Calculated properties

Calculations on the reaction BuSH → SBu* + H* (by S-H scission, opening one of the surface's Si-N bonds; BuSH = butanethiol) on β-Si$_3$N$_4$(0001) with 6.0 Si-H/nm² and 6.0 NH/nm² (1.50 nm² cell, gas at 10 Pa) with transition-state theory on rev-vdW-DF2//r2SCAN+rVV10 (remark: this method missed its lab check on sticking probabilities; a lower path may exist; the product can fall back, so it assumes a further step that takes 1 s; with estimated vibrations) yield a log10 of the net turnover frequency in s⁻¹ at 150 °C, neglecting competing reactions of -21.9, a log10 of the net turnover frequency in s⁻¹ at 250 °C, neglecting competing reactions of -20.4, a log10 of the net turnover frequency in s⁻¹ at 350 °C, neglecting competing reactions of -19.3 and a log10 of the net turnover frequency in s⁻¹ at 450 °C, neglecting competing reactions of -18.6.

Calculations on the reaction O-[C3H9Si]* + Ru(EtCp)2 → O-Ru(EtCp)* + [C3H9Si]EtCp (Ru(EtCp)2 = bis(ethylcyclopentadienyl)ruthenium) at a full inhibitor layer of (dimethylamino)trimethylsilane (bound by SiMe3(NMe2) + H* → SiC3H9* + C2H7N; 2.5 per nm²) on hydroxylated α-cristobalite SiO$_2$(101) (4.9 single silanols/nm²) (1.63 nm² cell, gas at 10 Pa) with transition-state theory on r2SCAN+rVV10 (remark: not checked against measurements; from a constrained structure, not a true saddle; the final products' energy is unknown; with estimated vibrations) yield a log10 of the net turnover frequency in s⁻¹ at 150 °C, neglecting competing reactions of -58.1, a log10 of the net turnover frequency in s⁻¹ at 250 °C, neglecting competing reactions of -47.6 and a log10 of the net turnover frequency in s⁻¹ at 350 °C, neglecting competing reactions of -40.5.

With transition-state theory on HSE06-D3(BJ)//r2SCAN+rVV10, we obtain for the reaction C6H12BO3* + H* → C6H13BO3 at a full inhibitor layer of pinacolborane (bound by HBpin + H* → BC6H12O2* + H2; 3.3 per nm²) on a-HfO$_2$ with an OH site density of 6.7 sites/nm² (1.19 nm² cell) (remark: r2SCAN+rVV10 missed its lab check on layers' densities and losses; one patch of a glass that a learned potential made; the loss may only thin the layer) a log10 of the net turnover frequency in s⁻¹ at 150 °C, neglecting competing reactions of -6.5, a log10 of the net turnover frequency in s⁻¹ at 250 °C, neglecting competing reactions of -1.7, a log10 of the net turnover frequency in s⁻¹ at 350 °C, neglecting competing reactions of 1.4 and a log10 of the net turnover frequency in s⁻¹ at 450 °C, neglecting competing reactions of 3.7.

Calculations on the reaction [C2H5S]* + Hf(NMe2)4 → NMe2* + [C2H5S]Hf(NMe2)3 (Hf(NMe2)4 = tetrakis(dimethylamido)hafnium) at a full inhibitor layer of ethanethiol (bound by EtSH → C2H5S* + ½ H2; 6.1 per nm²), less one molecule per cell, on bare W(110) (1.48 nm² cell, gas at 10 Pa) with transition-state theory on optB88-vdW//r2SCAN+rVV10 (remark: not checked against measurements; from a constrained structure, not a true saddle; the final products' energy is unknown; with estimated vibrations) yield a log10 of the net turnover frequency in s⁻¹ at 150 °C, neglecting competing reactions of -19.1, a log10 of the net turnover frequency in s⁻¹ at 250 °C, neglecting competing reactions of -16.7 and a log10 of the net turnover frequency in s⁻¹ at 350 °C, neglecting competing reactions of -15.1.

Calculations on the reaction RuO4 → RuO3* + O* at a full inhibitor layer of isopropanol (bound by iPrOH → C3H7O* + ½ H2; 3.8 per nm²) on clean Ru(0001) surface (1.57 nm² cell, gas at 10 Pa) with transition-state theory on rev-vdW-DF2//r2SCAN+rVV10 (remark: not checked against measurements; an upper limit; the inhibitors move aside, over an unknown barrier; with estimated vibrations) yield a log10 of the net turnover frequency in s⁻¹ at 150 °C, neglecting competing reactions of 4.3, a log10 of the net turnover frequency in s⁻¹ at 250 °C, neglecting competing reactions of 4.3 and a log10 of the net turnover frequency in s⁻¹ at 350 °C, neglecting competing reactions of 4.2.

Calculations on the reaction [C4H7O2]* + Mo(CO)6 → [C4H7O2]Mo(CO)5* + CO at a full inhibitor layer of butanoic acid (bound by nPrCOOH + OH* → C4H7O2* + H2O; 4.5 per nm²), less one molecule per cell, on amorphous Al2O3 with 7.2 OH per nm² (1.11 nm² cell, gas at 10 Pa) with transition-state theory on ωB97M-V//r2SCAN+rVV10 (remark: not checked against measurements; an unconfirmed saddle; one patch of a glass that a learned potential made; the reference layer relaxed to a lower form; the slab has a lower form; with estimated vibrations) yield a log10 of the net turnover frequency in s⁻¹ at 150 °C, neglecting competing reactions of -9.3, a log10 of the net turnover frequency in s⁻¹ at 250 °C, neglecting competing reactions of -7.7 and a log10 of the net turnover frequency in s⁻¹ at 350 °C, neglecting competing reactions of -6.6.